At the r²SCAN+rVV10 level, the mercury aluminum tin sulfide HgAl2SnS6 [P-4] shows a total magnetic moment per atom of 0.0 Bohr magnetons per atom.

According to r²SCAN, the cesium platinum silicide CsPt8Si8 [P422] has a total magnetic moment per atom of 0.0 Bohr magnetons per atom.